First-principles data

crystal & space group & case & method & remark & result \\
\hline
WTe2 & - & sheet, two layers, turned 180°, Te over a hollow & hybrid DFT (HSE06) & doubtful: the step to a band edge, which was taken from another method's bands, may not hold here & ionization energy 5.04 eV \\
ZrMoN2 & P-6m2 & - & PET-MAD-S 1.6 (machine-learned potential) & - & modulus of rigidity (Hill average) 28.26 GPa; Hill-averaged Young's modulus 81.37 GPa; elastic constant C11 303.9 GPa; elastic constant C12 283.4 GPa; elastic constant C13 101.1 GPa; elastic constant C33 442.5 GPa \\
FeCo2BSn & P4/mmm & - & DFT (LDA) & - & magnetic moment 0.12 Bohr magnetons per atom \\
ordered TaGe0.25Si1.75 & Imm2 & - & MS2 & doubtful: it includes the strain energy of another functional's geometry & formation energy from the elements -0.27 eV/atom \\
Zr3Nb3Hg2 & R-3 & superlattice with 2/2 periodicity & DFT (LDA) & - & density of states N(E) averaged over approximately EF ± 0.4 eV 0.993 states/eV per atom \\
ordered NiGe0.5Si0.5 & Pmc2_1 & - & DFT (PBE) & - & formation energy from the elements -0.38 eV/atom \\
Al2TeSe & - & sheet, two layers, turned 180°, Se over Te & PBE+D3(BJ) & - & theoretical lowest direct band-gap energy E_dir 1.733 eV \\
ordered KCl0.5I0.5 & R-3m & - & PBEsol+D3(BJ) & - & average volume per atom 33.7 Å3/atom \\
ZrSnSSe3 & P3m1 & superlattice with 2/2 periodicity & PBE+D3(BJ) & - & D_calc 5.455 g cm⁻³; mean nearest-neighbor separation 2.663 Å; a-axis length 3.754 Å; cell parameter along the c axis 23.89 Å; Sn–neighbour distance averaged over the 6 closest atoms 2.682 Å; Zr–neighbour distance averaged over the 6 closest atoms 2.663 Å \\
Sn2Ge2SSeTe2 & Pm & superlattice with 2/2 periodicity & DFT (LDA) & - & average volume per atom 25.7 Å3/atom \\
BiSbSeTe2 & - & sheet, two layers, parallel, Te over Sb & hybrid DFT (HSE06) & - & theoretical lowest direct band-gap energy E_dir 0.868 eV \\
RuCoNi & P3m1 & - & DFT (PBE) & - & density of states N(E) averaged over approximately EF ± 0.4 eV 1.487 states/eV per atom; spin polarization near EF -20.34 %; largest single-site spin moment (m_max) 1.543 μ_B \\
SnS2 & - & atomically thin sheet, bilayer, parallel stacking, S over Sn & DFT (LDA) & - & ionization energy 6.86 eV \\
LaPt2AlSi & P4/nmm & - & MACE-MPA-0 (machine-learned potential) & - & formation energy from the elements -1.12 eV/atom \\
ZrNbCN & P4/nmm & superlattice with 2/2 periodicity & MACE-MPA-0 (machine-learned potential) & - & modulus of rigidity (Hill average) 149.9 GPa; Hill-averaged Young's modulus 383.3 GPa; elastic constant C11 508.2 GPa; elastic constant C12 243.2 GPa; elastic constant C13 159.1 GPa; elastic constant C33 472.9 GPa \\
SnPbCSi & Pmm2 & superlattice with 3/3 periodicity & DFT (r2SCAN) & - & average volume per atom 22.7 Å3/atom \\